Calculated properties

1. GaAl3N4 (P-4m2), biaxially strained by -3.6% in the (110) plane: PBEsol+D3(BJ) conduction-band effective mass 0.37 m_e
2. TaMoS4, 2D form: DFT (PBEsol) (remark: doubtful: it includes the strain energy of another functional's geometry) ΔHf -1.02 eV per atom